post-reaction complex of the ligand exchange ReF6 + AlH3 → ReHF5 + AlH2F in the gas phase, doublet spin state by ωB97M-V//ωB97X-D3(BJ) (remark: not checked against measurements; strong spin-orbit coupling is left out) -> enthalpy at 298 K relative to the separated reactants -222.1 kJ/mol
the reactant complex of the gas-phase ligand exchange GaF3 + SiH2I2 → GaF2I + SiH2FI, singlet by ωB97M-V//ωB97X-D3(BJ) (remark: not checked against measurements) -> enthalpy at 298 K relative to the separated reactants -60.8 kJ/mol
reactant complex for gas-phase abstraction from Si(OCH3)4 by atomic oxygen to give Si(OCH2)(OCH3)3 and OH, 2S+1 = 3 by r²SCAN-D4//ωB97X-D3(BJ) (remark: not checked against measurements) -> enthalpy at 298 K relative to the separated reactants -13.3 kJ/mol
reactant complex of the gas-phase ligand exchange Cu(iPr-amd) + SiCl4 → CuCl + SiCl3N(C(CH3)(NCH(CH3)2))(CH(CH3)2), singlet; iPr-amd: N,N'-diisopropylacetamidinate by ωB97M-V//ωB97X-D3(BJ) (remark: not checked against measurements) -> enthalpy at 298 K relative to the separated reactants -53.8 kJ/mol
reactant complex of the gas-phase ligand exchange TaH3Cp2 + Al(CH3)3 → TaH2(CH3)Cp2 + AlH(CH3)2, multiplicity = 1 by PW6B95-D3(BJ)//ωB97X-D3(BJ) (remark: not checked against measurements) -> enthalpy at 298 K relative to the separated reactants -77.4 kJ/mol
reactant complex of the gas-phase protolysis TaH3Cp2 + HBr → TaH2Cp2Br + H2, multiplicity = 1 by ωB97M-V//ωB97X-D3(BJ) (remark: not checked against measurements) -> enthalpy at 298 K relative to the separated reactants -28.2 kJ/mol
product complex of the gas-phase ligand exchange WOF4 + Al(N(CH3)2)3 → WO(N(CH3)2)F3 + Al(N(CH3)2)2F, multiplicity = 1 by ωB97M-V//ωB97X-D3(BJ) (remark: not checked against measurements) -> enthalpy at 298 K relative to the separated reactants -229.4 kJ/mol
post-reaction complex of the ligand exchange TaH(CH3)2Cl2 + AlH3 → TaH2(CH3)Cl2 + AlH2(CH3) in the gas phase, multiplicity = 1 by PBE0-D3(BJ)//ωB97X-D3(BJ) (remark: not checked against measurements) -> enthalpy at 298 K relative to the separated reactants -116.0 kJ/mol
the reactant complex of the gas-phase protolysis MgCp2 + CH3OH → Mg(CH3O)Cp + CpH, singlet by r²SCAN-D4//ωB97X-D3(BJ) (remark: not checked against measurements) -> enthalpy at 298 K relative to the separated reactants -40.6 kJ/mol
pre-reaction complex of the gas-phase ligand exchange SiH2(OCH3)2 + AlH3 → SiH3OCH3 + AlH2(CH3O), multiplicity = 1 by PW6B95-D3(BJ)//ωB97X-D3(BJ) (remark: not checked against measurements) -> enthalpy at 298 K relative to the separated reactants -94.0 kJ/mol
intermediate in the gas-phase exchange of ligands between CuI and BCl3 to give CuCl and BCl2I, singlet state, old and new bonds both present by ωB97M-V//ωB97X-D3(BJ) (remark: not checked against measurements) -> enthalpy at 298 K relative to the separated reactants -25.4 kJ/mol
intermediate of the gas-phase ligand exchange Mo(CH2CHCH2)Cp(CO)2 + SiH3N(CH3)2 → Mo(N(CH3)2)Cp(CO)2 + SiH3CH2CHCH2, singlet state, off-pathway, with both old and new bonds present by PW6B95-D3(BJ)//ωB97X-D3(BJ) (remark: not checked against measurements) -> enthalpy at 298 K relative to the separated reactants 126.2 kJ/mol
intermediate of the gas-phase ligand exchange Sc(MeCp)3 + AlCl3 → Sc(MeCp)2Cl + Al(MeCp)Cl2, singlet state, old and new bonds both present by PBE0-D3(BJ)//ωB97X-D3(BJ) (remark: not checked against measurements) -> enthalpy at 298 K relative to the separated reactants -166.7 kJ/mol
pre-reaction complex of the gas-phase ligand exchange Pt(CH3)2(CO)2 + AlH3 → PtH(CH3)(CO)2 + AlH2(CH3), multiplicity = 1 by ωB97M-V//ωB97X-D3(BJ) (remark: not checked against measurements) -> enthalpy at 298 K relative to the separated reactants -47.2 kJ/mol
reactant complex of the gas-phase abstraction Ru(cod)(CO)3 + OH → Ru(cyclo[CH2CH2CHCHCH2CHCHCH])(CO)3 + H2O, doublet; cod: 1,5-cyclooctadiene by ωB97M-V//ωB97X-D3(BJ) (remark: not checked against measurements) -> enthalpy at 298 K relative to the separated reactants -125.0 kJ/mol
entrance-channel complex of the gas-phase Al(CH3)3 + CH3SH → Al(CH3S)(CH3)2 + CH4 protolysis, multiplicity = 1 by PW6B95-D3(BJ)//ωB97X-D3(BJ) (remark: not checked against measurements) -> enthalpy at 298 K relative to the separated reactants -56.8 kJ/mol
entrance-channel complex of the gas-phase Nb(NH2)2F3 + NH3 → Nb(NH2)3F2 + HF protolysis, multiplicity = 1 by PBE0-D3(BJ)//ωB97X-D3(BJ) (remark: not checked against measurements) -> enthalpy at 298 K relative to the separated reactants -76.7 kJ/mol
reactant complex of the gas-phase ligand exchange PtH(CH3)(cod) + AlH3 → PtH2(cod) + AlH2(CH3), singlet; cod: 1,5-cyclooctadiene by ωB97M-V//ωB97X-D3(BJ) (remark: not checked against measurements) -> enthalpy at 298 K relative to the separated reactants -103.8 kJ/mol
the reactant complex of the gas-phase protolysis ReCl5 + (CH3)2NNH2 → Re(CH3N(CH3)NH)Cl4 + HCl, triplet by PBE0-D3(BJ)//ωB97X-D3(BJ) (remark: not checked against measurements; strong spin-orbit coupling is left out) -> enthalpy at 298 K relative to the separated reactants -120.2 kJ/mol
post-reaction complex of the ligand exchange NiCl2 + Zn(C2H5)2 → Ni(C2H5)Cl + Zn(C2H5)Cl in the gas phase, 2S+1 = 3 by PW6B95-D3(BJ)//ωB97X-D3(BJ) (remark: not checked against measurements) -> enthalpy at 298 K relative to the separated reactants -136.5 kJ/mol
the reactant complex of the gas-phase protolysis Al(CH3)Cl2 + HCl → AlCl3 + CH4, singlet by r²SCAN-D4//ωB97X-D3(BJ) (remark: not checked against measurements) -> enthalpy at 298 K relative to the separated reactants -30.9 kJ/mol
reactant complex of the gas-phase ligand exchange Ru(CH2CHCH2)2(cod) + AlCl3 → Ru(CH2CHCH2)(cod)Cl + Al(CH2CHCH2)Cl2, singlet; cod: 1,5-cyclooctadiene by PW6B95-D3(BJ)//ωB97X-D3(BJ) (remark: not checked against measurements) -> enthalpy at 298 K relative to the separated reactants -70.4 kJ/mol
product complex of the gas-phase protolysis Ru(CH2CHCH2)2(cod) + CH3OH → Ru(CH2CHCH2)(CH3O)(cod) + CH3CHCH2, singlet; cod: 1,5-cyclooctadiene by PBE0-D3(BJ)//ωB97X-D3(BJ) (remark: not checked against measurements) -> enthalpy at 298 K relative to the separated reactants 39.3 kJ/mol
intermediate of the gas-phase ligand exchange Zr(N(CH3)2)4 + AlCl3 → Zr(N(CH3)2)3Cl + Al(N(CH3)2)Cl2, singlet state, off-pathway, with both old and new bonds present by PW6B95-D3(BJ)//ωB97X-D3(BJ) (remark: not checked against measurements) -> enthalpy at 298 K relative to the separated reactants -222.0 kJ/mol